First-principles data

1. AlRh₄ (I4/m), (110) surface plane, 4.2 Å film: HISS (remark: doubtful: it includes the strain energy of another functional's geometry) surface energy σ 2.61 J/m²
2. YRhPdZn (F-43m), (110) surface, 11.4 Å film: hybrid DFT (HSE06) (remark: doubtful: it includes the strain energy of another functional's geometry) surface energy σ 1.14 J/m²
3. PdLaSi (P6₃/mmc), (112̄0) surface plane, 4.2 Å film: DFT (PBEsol) surface energy σ 1.42 J/m²
4. AlRu₄Ti₃ (I4/mmm), (100) surface plane, 8.6 Å film: DFT (r2SCAN) surface energy σ 2.77 J/m²
5. Ag₂Pd₇ (P3̄1m), (101̄1) surface plane, 10.6 Å film: SevenNet-l3i5 (machine-learned potential) surface energy σ 1.32 J/m²
6. Tl₂CaI₄ (C2/m), (100) surface plane, 6.5 Å film: DFT (PBEsol) surface energy σ 0.06 J/m²
7. NiLa₃ (Pnma), (100) surface plane, 10.5 Å film: DFT (r2SCAN) surface energy σ 0.92 J/m²
8. NiZnYGe₂ (I4̄m2), (100) surface plane, 6.0 Å film: HISS (remark: doubtful: it includes the strain energy of another functional's geometry) surface energy σ 1.52 J/m²
9. W6Ni7 (R-3m), (10-11) surface, 8.0 Å film: hybrid DFT (HSE06) (remark: doubtful: it includes the strain energy of another functional's geometry) surface energy σ 3.14 J/m²
10. Ba₄SbS₂ (Cmcm), (110) surface plane, 8.9 Å film: DFT (PBEsol) surface energy σ 0.52 J/m²
11. MgTl2Cl4 (C2/m), (010) surface, 9.5 Å film: DFT (PBEsol) surface energy σ 0.22 J/m²
12. NiSi (Pmmn), (110) surface plane, 8.8 Å film: r2SCAN+rVV10 (remark: doubtful: it includes the strain energy of another functional's geometry) surface energy σ 1.28 J/m²
13. IrCo3 (P-6m2), (11-20) surface, 3.9 Å film: MACE-MPA-0 (machine-learned potential) surface energy σ 2.51 J/m²
14. Ag2Cu5 (R-3m), (11-20) surface, 5.3 Å film: EAM (force field) surface energy σ 1.17 J/m²
15. Ba₂O (P4/nmm), (100) surface plane, 5.1 Å film: DFT (r2SCAN) surface energy σ 0.25 J/m²
16. NiRuCaSi₂ (I4̄m2), (100) surface plane, 5.9 Å film: BLYP (remark: doubtful: it includes the strain energy of another functional's geometry) surface energy σ 1.32 J/m²
17. Zr₃NO (R3̄), (0001) surface plane, 20.8 Å film: hybrid DFT (HSE06) (remark: doubtful: it includes the strain energy of another functional's geometry) surface energy σ 1.75 J/m²
18. Zn₄AgBa₅ (P4/mmm), (101) surface plane, 11.8 Å film: PET-OMat-S (machine-learned potential) surface energy σ 0.43 J/m²
19. Ga₂ScLa (Fm3̄m), (110) surface plane, 10.0 Å film: DFT (PBEsol) surface energy σ 1.08 J/m²
20. Cr2RhN (R3m), (11-20) surface, 8.0 Å film: SCAN+rVV10 (remark: doubtful: it includes the strain energy of another functional's geometry) surface energy σ 2.89 J/m²
21. Ga₄YMg₂ (C2/c), (100) surface plane, 8.1 Å film: PET-OMat-S (machine-learned potential) surface energy σ 0.87 J/m²
22. Cs₂GeI₄ (I4/mmm), (100) surface plane, 14.5 Å film: hybrid DFT (HSE06) surface energy σ 0.12 J/m²
23. NbScGe (I4/mmm), (001) surface plane, 22.2 Å film: hybrid DFT (HSE06) (remark: doubtful: it includes the strain energy of another functional's geometry) surface energy σ 1.00 J/m²
24. Pd₂La₂O₅ (P4₂/m), (101) surface plane, 8.5 Å film: LAK (remark: doubtful: it includes the strain energy of another functional's geometry) surface energy σ 1.40 J/m²